Calculated properties

Calculations on a C_O center (site 1 of 4) in barium zinc oxide (Ba2ZnO3) (C2/c) (1 in 12) with HSE06 yield a lattice parameter a of 5.998 angstrom, a b-axis length of 11.33 angstrom, a c lattice constant of 12.59 angstrom, a mean dopant-site bond length (CN = 2) of 2.011 angstrom and a volume change per atom of 1.964 %.
Calculations on a Ga_Nb center in fergusonite lanthanum niobate (1 in 4) with r2SCAN yield a lattice parameter a of 7.801 angstrom, a b-axis length of 11.57 angstrom, a c lattice constant of 5.503 angstrom, a mean dopant-site bond length (CN = 4) of 1.865 angstrom and a volume change per atom of 0.042 %.
With r2SCAN+D3(BJ), we obtain for Zn substituting for Mo in ZrMo2O8 (P-3m1) (16.7% Zn) a lattice parameter a of 6.015 angstrom, a c lattice constant of 4.904 angstrom, a mean dopant-site bond length (CN = 4) of 1.976 angstrom and a volume change per atom of -11.90 %.
Calculations on the Pt-Pd-Cu compound Pt4PdCu4 (I4/mmm) with r2SCAN yield a lattice parameter a of 8.003 angstrom and a c lattice constant of 3.862 angstrom.